Simulation summary

## NbCuAg intermetallic (P6₃/mmc, no. 194)
MACE-MPA-0 (machine-learned potential) results
minimum optical phonon frequency ω_min at the Γ point (imaginary modes negative): 51.22 cm-1

## V6NiPt (Pm-3), on the lattice of Ta6NiPt
DFT (r2SCAN) results
minimum optical phonon frequency ω_min at the Γ point (imaginary modes negative): 66.51 cm-1

## Cu2CdSiS4 (Pmn21), at 10 GPa
DFT-PBEsol results
minimum optical phonon frequency ω_min at the Γ point (imaginary modes negative): 31.80 cm-1
mean high-frequency relative permittivity: 7.868
orientationally averaged refractive index in the long-wavelength limit: 2.805

## calcium cobalt oxide CaCo₂O₆ (P3̄1m, no. 162)
DFT (r2SCAN) results
minimum optical phonon frequency ω_min at the Γ point (imaginary modes negative): -304.9 cm-1

## ordered Cs₀.₂₅Rb₀.₂₅Li₀.₅Br₀.₂₅Cl₀.₇₅ (Cm, no. 8)
DFT (r2SCAN) results
minimum optical phonon frequency ω_min at the Γ point (imaginary modes negative): 38.01 cm-1

## strontium hafnate (C2/m, no. 12)
DFT-PBEsol results
minimum optical phonon frequency ω_min at the Γ point (imaginary modes negative): 91.65 cm-1
orientation-averaged phonon thermal conductivity at 300 K: 6.547 W/(m·K)
isotopically pure lattice thermal conductivity κ_pure at 300 K, averaged over x, y and z: 6.561 W/(m·K)
observed: SrHfO3 (orthorhombic perovskite, Pnma): thermal conductivity 4.54 W/(m K) (ceramic, 298 K, 91% dense, laser flash)

## SrZnOTe (P6₃mc, no. 186)
DFT (r2SCAN) results
minimum optical phonon frequency ω_min at the Γ point (imaginary modes negative): 42.59 cm-1
mean high-frequency relative permittivity: 5.452
orientationally averaged refractive index in the long-wavelength limit: 2.335

## Mg2LaZn2 (I4/mmm), -3% biaxial strain in the (110) plane, other dimensions held
DFT (r2SCAN) results
minimum optical phonon frequency ω_min at the Γ point (imaginary modes negative): 103.1 cm-1